Computed values

- KBaSeBr [P4/mmm]: DFT-LDA conduction-band effective mass 0.41 mₑ
- Pb4CdS3Se2 [R3m]: DFT (PBEsol) (remark: doubtful) conduction-band effective mass 0.14 mₑ
- sodium bismuth fluoride (NaBiF4) [P4/mmm]: DFT-LDA conduction-band effective mass 0.47 mₑ
- Na3Ag2AuF6 [C2/m]: r2SCAN meta-GGA conduction-band effective mass 1.05 mₑ
- La2PbSnO6 [R-3]: mTASK conduction-band effective mass 0.91 mₑ
- Al6As5Sb [P3m1]: r2SCAN meta-GGA conduction-band effective mass 0.32 mₑ
- MgGePN [I212121]: DFT (PBEsol) conduction-band effective mass 0.12 mₑ
- RbK4CuO2Te [P4/mmm]: r2SCAN meta-GGA (remark: doubtful) conduction-band effective mass 0.75 mₑ
- Ca3AlGa2Si2TaO14 [C2]: BEEF-vdW conduction-band effective mass 0.81 mₑ
- ordered Mg0.25Cd0.75Se0.5Te0.5 [Cmm2]: TASK conduction-band effective mass 0.18 mₑ
- Mg4Ta2O9 [P63/m]: DFT (PBEsol) conduction-band effective mass 0.91 mₑ
- Cs2Ge2BrCl5 [Cm]: r2SCAN+rVV10 conduction-band effective mass 0.84 mₑ
- ordered Li3AuI0.5Br1.5 [C2]: DFT (PBEsol) conduction-band effective mass 0.50 mₑ
- HgB2C8N8 [P-3m1]: r2SCAN+D3(BJ)-ATM conduction-band effective mass 1.35 mₑ
- ordered Hf0.25Zr0.75O2 [Pm]: DFT (PBEsol) conduction-band effective mass 0.99 mₑ
- Cd6S5Se [R3m]: rev-vdW-DF2 conduction-band effective mass 0.09 mₑ
- SnPbAuI7 [P1]: r2SCAN meta-GGA (remark: doubtful) conduction-band effective mass 0.75 mₑ
- BaIn2O4 [I41/amd]: DFT (PBEsol) conduction-band effective mass 0.30 mₑ
- NbIrSi [F-43m]: r2SCAN meta-GGA conduction-band effective mass 0.23 mₑ
- MgCdSSe [P63mc]: r2SCAN meta-GGA conduction-band effective mass 0.18 mₑ
- ScCuSSe [P3m1]: DFT (PBEsol) conduction-band effective mass 0.80 mₑ
- In2Al4Se5S [Cm]: DFT-LDA conduction-band effective mass 0.30 mₑ
- Na2Ag2Br3I [C2]: TASK conduction-band effective mass 0.46 mₑ
- Au2ZrCl6 [P-3m1]: DFT (PBEsol) (remark: doubtful) conduction-band effective mass 0.37 mₑ
- B6P [R-3m]: DFT-LDA conduction-band effective mass 0.38 mₑ
- ordered In0.4Al0.6As0.8Sb0.2 [Cm]: r2SCAN meta-GGA conduction-band effective mass 0.09 mₑ
- ordered K0.5Na0.5ZnSb [P-3m1]: WC conduction-band effective mass 0.06 mₑ
- YCuTeS [Cm]: DFT (PBEsol) (remark: doubtful) conduction-band effective mass 0.55 mₑ
- scandium oxysulfide (Sc2O2S) [Immm]: r2SCAN meta-GGA conduction-band effective mass 0.73 mₑ
- MgZnPt2O6 [R3]: TASK conduction-band effective mass 1.36 mₑ
- C2HgN2Te2 [P21/c]: r2SCAN+D3(BJ) (remark: doubtful: it relaxed to a cell whose proportions differ from the given one's by over 8%) conduction-band effective mass 1.11 mₑ
- Rb3NbSe3Te [R3m]: vdW-DF3-opt2 conduction-band effective mass 1.22 mₑ